DFT results

DFT-PBE predicts that MnNi in No. 166 (remark: doubtful) has a density of states within about 0.2 eV of the Fermi energy of 1.653 states/eV per atom and a mean Fermi velocity ⟨v<sub>F</sub>⟩ of 2.782 10⁵ m/s.
DFT-PBE predicts that Sn2S3Te in P3m1 has a density of states within about 0.2 eV of the Fermi energy of 0.389 states/eV per atom.
LAK gives WAsF in P-6m2 (on the lattice of WPF) a density of states within about 0.2 eV of the Fermi energy of 0.771 states/eV per atom.
DFT (LDA) gives TiTaSiGe in No. 25 (+2% uniaxial strain parallel to [010]) a density of states within about 0.2 eV of the Fermi energy of 0.538 states/eV per atom.
DFT-PBEsol gives RuCo6Ni in Pm (-0.75% uniaxial strain along [001]) a density of states within about 0.2 eV of the Fermi energy of 1.368 states/eV per atom, a DOS spin polarization near E<sub>F</sub> of -35.39 %, a maximum atom-resolved spin moment of 1.653 μ_B, an energy relative to the unstrained structure of 0.808 meV per atom and a stress along the uniaxial loading direction (positive for tension) of -2.836 GPa.
DFT-PBEsol gives L10 TiGa in No. 123 (+2.4% (001) biaxial strain, out-of-plane dimension fixed) a density of states within about 0.2 eV of the Fermi energy of 0.737 states/eV per atom, a mean Fermi velocity ⟨v<sub>F</sub>⟩ of 4.103 10⁵ m/s, an energy relative to the unstrained structure of 14.22 meV per atom and an average in-plane stress (σ<sub>xx</sub> + σ<sub>yy</sub>)/2 (tensile > 0) of 6.288 GPa.
AM05 gives ScMn<sub>2</sub>Sb<sub>2</sub> in No. 164 ((0001)-plane biaxial strain: +2.4%) a density of states within about 0.2 eV of the Fermi energy of 0.819 states/eV per atom and a maximum atom-resolved spin moment of 3.452 μ_B.
revPBE predicts that FeMnPtNi in No. 47 (remark: not the ground state) has a density of states within about 0.2 eV of the Fermi energy of 1.113 states/eV per atom, a mean Fermi velocity ⟨v<sub>F</sub>⟩ of 2.894 10⁵ m/s, a DOS spin polarization near E<sub>F</sub> of 24.49 % and a maximum atom-resolved spin moment of 2.761 μ_B.
DFT-r2SCAN predicts that iron in No. 225 (remark: doubtful) has a density of states within about 0.2 eV of the Fermi energy of 1.565 states/eV per atom, a mean Fermi velocity ⟨v<sub>F</sub>⟩ of 3.829 10⁵ m/s, a G<sub>Hill</sub> of 190.7 GPa, a VRH Young's modulus of 477.1 GPa, a C11 of 465.8 GPa and a C12 of 245.6 GPa. Experimentally, Fe (Im-3m) has a shear modulus of 81.6 GPa (293 K). Experimentally, Fe (α, Im-3m) has a Young's modulus of 210 GPa (293 K).
DFT-PBEsol predicts that TiNbN<sub>2</sub> in No. 166 has a density of states within about 0.2 eV of the Fermi energy of 0.408 states/eV per atom and a mean Fermi velocity ⟨v<sub>F</sub>⟩ of 7.401 10⁵ m/s.
r2SCAN+D3(BJ) gives Mg3AsBi in Cmme (at 2 GPa) a density of states within about 0.2 eV of the Fermi energy of 0.231 states/eV per atom.
DFT-r2SCAN gives Lu6AuCd in Pm-3 a density of states within about 0.2 eV of the Fermi energy of 0.985 states/eV per atom.
PW91 predicts that a sheet of NbWTe4 (+1.5% uniaxial strain in its plane, at right angles to a shortest lattice vector) has a density of states within about 0.2 eV of the Fermi energy of 0.666 states/eV per atom.
AM05 predicts that VSnS<sub>4</sub> in No. 65 (at a pressure of 0.5 GPa) has a density of states within about 0.2 eV of the Fermi energy of 0.456 states/eV per atom, a DOS spin polarization near E<sub>F</sub> of 60.17 % and a maximum atom-resolved spin moment of 1.165 μ_B.
DFT-r2SCAN predicts that magnesium silicon nitride in No. 187 has a density of states within about 0.2 eV of the Fermi energy of 0.526 states/eV per atom and a mean Fermi velocity ⟨v<sub>F</sub>⟩ of 2.046 10⁵ m/s.
DFT (LDA) predicts that RuSi2 in Fm-3m (on the lattice of NiSi2) has a density of states within about 0.2 eV of the Fermi energy of 0.599 states/eV per atom and a mean Fermi velocity ⟨v<sub>F</sub>⟩ of 6.563 10⁵ m/s.
DFT-r2SCAN gives HfZrNbN<sub>3</sub> in No. 107 (+2% (110) biaxial strain, out-of-plane dimension fixed) (remark: doubtful: the average over energy may be far from the value at the Fermi level itself, and can even change the other way) a density of states within about 0.2 eV of the Fermi energy of 0.325 states/eV per atom.
r2SCAN+rVV10 predicts that B2 platinum manganese in No. 221 (remark: not the ground state; doubtful) has a density of states within about 0.2 eV of the Fermi energy of 0.554 states/eV per atom, a mean Fermi velocity ⟨v<sub>F</sub>⟩ of 4.807 10⁵ m/s and a DOS spin polarization near E<sub>F</sub> of -47.07 %.
DFT-PBE predicts that Ti in Im-3m has a density of states within about 0.2 eV of the Fermi energy of 2.322 states/eV per atom and a mean Fermi velocity ⟨v<sub>F</sub>⟩ of 2.970 10⁵ m/s.
DFT-PBE predicts that δ-titanium nitride has a density of states within about 0.2 eV of the Fermi energy of 0.406 states/eV per atom and a mean Fermi velocity ⟨v<sub>F</sub>⟩ of 7.285 10⁵ m/s.
r2SCAN+rVV10 predicts that PbSb in No. 191 has a density of states within about 0.2 eV of the Fermi energy of 0.535 states/eV per atom and a mean Fermi velocity ⟨v<sub>F</sub>⟩ of 13.61 10⁵ m/s.
DFT-PBEsol gives nickeline (nickel arsenide) in No. 194 ((0001)-plane biaxial strain: -0.8%) a density of states within about 0.2 eV of the Fermi energy of 0.577 states/eV per atom.
DFT-PBEsol predicts that Hf<sub>5</sub>Al<sub>2</sub>C<sub>3</sub> in No. 166 (-3.6% (0001) biaxial strain, out-of-plane dimension fixed) (remark: doubtful) has a density of states within about 0.2 eV of the Fermi energy of 0.274 states/eV per atom.
DFT-PBEsol gives ordered Mo<sub>0.4</sub>W<sub>0.6</sub> in No. 12 a density of states within about 0.2 eV of the Fermi energy of 0.496 states/eV per atom.